Calculated properties

Formula & Space group & Method & Result \\
\hline
Tm6Cu16Al7 & Fm-3m & r2SCAN & bulk modulus B 108 GPa \\
pyrite-type CdSe2 & Pa-3 & HSE06 & computed minimum direct energy gap 1.72 eV; computed electronic band gap Eg with SOC included 1.47 eV \\